Simulation summary

## otherwise clean InN(10-10) surface, reaction Mg(C5H5)2(g) + NH2* → NH(MgC5H5)* + C5H6(g) (exchange with a surface group; the two bonds swap partners) at a surface In atom, a neighbouring N bears H, 1.61 nm² cell
r²SCAN+rVV10 results
remark: the saddle covers only a later part of the step; the surface rearranged as it relaxed
Mg-N distance at the transition state (a bond that the reaction forms): 2.08 Å
C-H distance at the transition state (a bond that the reaction forms): 1.24 Å
Mg-C distance at the transition state (a bond that the reaction breaks, shortest of 5): 2.46 Å
Mg-C distance at the transition state (a bond that the reaction breaks, longest of 5): 3.39 Å
N-H distance at the transition state (a bond that the reaction breaks): 1.67 Å
lower bound on the transition state's imaginary frequency: 388 cm-1